Simulation summary

With r²SCAN, we obtain for Pb2SeTe in Pmm2 (+1.6% uniaxial deformation along [010]) a lowest optical phonon at the zone centre (negative if imaginary) of -55.31 cm⁻¹.

Calculations on Mg6AgSn in P4/mmm with r²SCAN yield a resistivity from phonons at 300 K (in the basal plane) of 8.941 μΩ cm, a resistivity from phonons at 300 K (along c) of 8.085 μΩ cm, an electron-phonon coupling constant λ of 0.336 and an electrons' mean free path at 300 K of 14.29 nm.